Simulation summary

Cd₃S₂Te in P3m1 was studied in PBE, where its ΔHf equals -0.55 eV/atom.

Within RPBE, the hafnium tantalum carbide Hf₂Ta₃C₅ in R3̄m is found to have an atomic volume of 11.9 A^3/atom.

Within r2SCAN+D3(BJ), MoSe2 in P21/m is found to have a volumetric mass density of 6.715 g/cm^3, a mean NN distance of 2.534 Å, a lattice parameter a of 5.928 Å, a lattice parameter b of 3.292 Å, a cell length c of 12.91 Å and a β angle of the conventional unit cell of 94.25 degrees. In experiments on MoSe2 (P63/mmc), the density is 6.9 g/cm³.

C3Si2 in R3m (-2% biaxial strain in the (11-20) plane) was studied in PBEsol, where its lattice parameter a equals 2.952 Å, its cell length c equals 36.77 Å, its volumetric mass density equals 3.265 g/cm^3, its mean NN distance equals 1.706 Å, its distance from carbon to the closest atom in its first coordination shell equals 1.515 Å and its maximum distance from C to its first-shell neighbors equals 1.852 Å.

ordered SbTe₀.₅Se₀.₅ in P3m1 (biaxially strained by +1% in the (0001) plane) was studied in PBE+D3(BJ), where its lattice parameter a equals 4.234 Å, its cell length c equals 22.45 Å, its volumetric mass density equals 6.433 g/cm^3, its mean NN distance equals 2.945 Å, its distance from antimony to the closest atom in its first coordination shell equals 2.849 Å and its maximum distance from Sb to its first-shell neighbors equals 3.293 Å.

ordered Cd₀.₅Zn₀.₅O in P4̄m2 (lattice parameters set to MgZnO₂ values) was studied in HSE06, where its calculated Eg equals 1.58 eV.

ordered Ga₀.₇₅Al₀.₂₅Sb₀.₂₅P₀.₂₅As₀.₅ in Pm was studied in GFN1-xTB (tight binding), where its atomic volume equals 24.1 A^3/atom.

ordered SrZr₀.₅Ti₀.₅O₃ in Amm2 was studied in rigid-ion Morse (force field) (remark: doubtful), where its K0 equals 175 GPa.